DFT results

Pt₄Ni₃Al₂ in #12, Au_Pt (next to 4 Al, 4 Ni and 4 Pt), 1 out of 16
functional: mBEEF
remark: doubtful: it includes the strain energy of another functional's geometry
substitutional energy: 0.76 eV

NbNi2Al3 in P4/mmm, neutral Nb vacancy, 24-atom cell
functional: TM
near-Fermi-level density of states (DOS, window half-width ≈ 0.4 eV): 0.476 states/eV per atom

SnSi₂Ge₃ in #25
functional: PBEsol
calculated HOMO-LUMO gap: 0.000 eV

BaMnFeAs₂ (100) in #119, slab thickness = 7.9 Å
functional: HSE06
remark: doubtful: it includes the strain energy of another functional's geometry
specific surface energy: 0.77 J/m^2

Sc₂Ge (001) in #129, slab thickness = 22.3 Å
functional: LDA
near-Fermi-level density of states (DOS, window half-width ≈ 0.2 eV): 0.810 states/eV per atom

YIr₂O₆, slab cut parallel to the (11-20) plane, ≈10-Å-thick layer with the outermost O substituted by S, indices in the ordered crystal's lattice basis
functional: PBEsol
mean distance to the closest neighbouring atom: 2.043 Å
geometric thickness (center to center of the outermost atoms): 10.60 Å
minimum distance d_min from a substitution site to any atom in the rest of the slab: 2.214 Å

Pt5Cu in C2/m, (100) surface, 5.8 Å film
functional: r²SCAN
workfunction: 5.77 eV

ordered Hg₀.₇₅Zn₀.₂₅Se₀.₅Te₀.₅ (11-20) in #160, slab thickness = 8.8 Å
functional: r²SCAN
electron affinity (EA): 4.28 eV

Ta₂VO₆ in #136, Mo_Ta, 1 out of 8
functional: r²SCAN
remark: not the ground state
a-axis length: 4.757 Å
lattice parameter c: 9.062 Å
mean distance between the dopant and its 6 nearest neighbours: 2.045 Å
ΔV_atom/V_atom: -1.155 %

ordered Ga₀.₅Al₀.₅Te₀.₅S₀.₅ in #156, Sb_Te, 1 out of 9
functional: BEEF-vdW
remark: doubtful: the moment doesn't fit the electron count, so bands are partly filled on this k-mesh
net spin magnetisation per cell: 0.555 μ_B
maximum local spin moment: 0.071 μ_B

ordered Ba₀.₂₅Sr₀.₇₅Se₀.₂₅Te₀.₇₅ in #38
functional: PBEsol
incompressibility: 37 GPa

Cs2RbGaF6 in Fm-3m, (110) surface, 6.5 Å film
functional: r²SCAN
electron affinity (EA): 1.06 eV

La13Zn2 in P-1, neutral La interstitial, 30-atom cell
functional: HISS
near-Fermi-level density of states (DOS, window half-width ≈ 0.4 eV): 0.981 states/eV per atom

Ba₇Al₄Ge₉ in #42
functional: PBEsol
near-Fermi-level density of states (DOS, window half-width ≈ 0.4 eV): 0.349 states/eV per atom

Ag₂ZrCl₆ (0001) in #148, slab thickness = 17.5 Å
functional: r²SCAN
VBM depth below vacuum: 7.12 eV

GdOs₂Si₂ in #139, Fe_Os, 1 out of 10
functional: PBEsol
a-axis length: 4.110 Å
lattice parameter c: 9.698 Å
mean distance between the dopant and its 4 nearest neighbours: 2.305 Å
ΔV_atom/V_atom: -1.037 %

InNiBi in #216, Al_Ni, 1 out of 8
functional: PET-OMat-S (machine-learned potential)
substitutional energy: 0.73 eV

Chevrel-phase Mo₃Se₄, W_Mo, 1 out of 12
functional: r²SCAN+rVV10
calculated widest DOS gap near the Fermi level E_F: 0.947 eV
calculated HOMO-LUMO gap: 0.023 eV
measured: undoped Mo3Se4 (Chevrel phase, R-3): band gap 0 eV (a metal, no gap)

Hf₆Zr₂CN₇ in #47, neutral v_Zr (next to 2 C and 4 N), 32-atom cell, μ_i = μ_i(pure element)
functional: r²SCAN+SOC
remark: doubtful: it includes the strain energy of another functional's geometry
ΔE_f: 3.44 eV

ZrTa₂WC₄ (11-20) in #160, slab thickness = 4.7 Å
functional: PBEsol
specific surface energy: 3.45 J/m^2

Sr6IrPt in P-31c, neutral Sr vacancy, 32-atom cell
functional: SCAN+rVV10
near-Fermi-level density of states (DOS, window half-width ≈ 0.4 eV): 0.582 states/eV per atom

SrZrPI (11-20) in #160, slab thickness = 6.0 Å
functional: PBEsol
near-Fermi-level density of states (DOS, window half-width ≈ 0.2 eV): 0.663 states/eV per atom

ScHf₂NbCo₈ in #160, Ir_Co (site 2 of 4), 1 out of 24
functional: GAM
near-Fermi-level density of states (DOS, window half-width ≈ 0.4 eV): 1.365 states/eV per atom

Sr₂Au₃Zn₄Al in #21, Ga_Au (5-fold site), 1 out of 9
functional: PBEsol
substitutional energy: 0.50 eV